r²SCAN run on Pd₈GaSb₂ (space group Immm) finished: PDOS(E_F) of palladium 4d orbitals per eV per atom of Pd = 0.21, PDOS(E_F) of gallium 4s orbitals per eV per atom of Ga = 0.061, PDOS(E_F) of gallium 4p orbitals per eV per atom of Ga = 0.30, PDOS(E_F) of antimony 5s orbitals per eV per atom of Sb = 0.060, PDOS(E_F) of antimony 5p orbitals per eV per atom of Sb = 0.38
r²SCAN run on Y₂Ni₄AlGe₃ (space group P-4m2) finished: PDOS(E_F) of yttrium 4d orbitals per eV per atom of Y = 0.63, PDOS(E_F) of nickel 3d orbitals per eV per atom of Ni = 0.60, PDOS(E_F) of aluminum 3p orbitals per eV per atom of Al = 0.33, PDOS(E_F) of germanium 4s orbitals per eV per atom of Ge = 0.022, PDOS(E_F) of germanium 4p orbitals per eV per atom of Ge = 0.35